## Ba3MgNb2O9 (P-3m1)
DFT-HSE06 results
computed Eg^dir: 4.48 eV

## B6 Ca1 Hf1 O18 Sr6 (R-3, rhombohedral)
DFT-HSE06 results
computed Eg^dir: 6.50 eV

## Lu1 Mg2 O6 Sb1 (R3, rhombohedral)
DFT-HSE06 results
computed Eg^dir: 5.36 eV

## As1 Er1 O1 Zn1 (P4/nmm, tetragonal)
DFT-HSE06 results
remark: 4f levels left out
computed Eg^dir: 1.75 eV